* Br-covered Si(001)-2×1, neutral P atom on Si's site, 2.36 nm² cell: r²SCAN+rVV10 average bond length between a P atom in the sixth atomic layer and its host neighbors 2.34 Å, mean length of the P atom's bonds to the host (in the ninth atomic layer) 2.34 Å, mean length of the P atom's bonds to the host (in the top atomic layer, without that site's Br) 2.31 Å